First-principles data

1. a shorted capacitor of polar (Pca21) ZrO2 (001) between N-ended HfN(111) electrodes, 8 cation planes thick, rock-salt HfN strained to fit the film, abrupt single-domain model, polarization counted from cubic fluorite, at the interface that the polarization points away from: r²SCAN+rVV10 (remark: not checked against measurements; an electrode reconstructed) surface density of contacts between the film's O and the electrode's Hf 7.5 per nm², minimum distance between O in the film and Hf in the electrode 2.13 angstrom, average length of interfacial contacts between O atoms of the film and Hf atoms of the electrode 2.16 angstrom, surface density of contacts between the film's Zr and the electrode's Hf 11.3 per nm², minimum distance between Zr in the film and Hf in the electrode 3.22 angstrom, average length of interfacial contacts between Zr atoms of the film and Hf atoms of the electrode 3.78 angstrom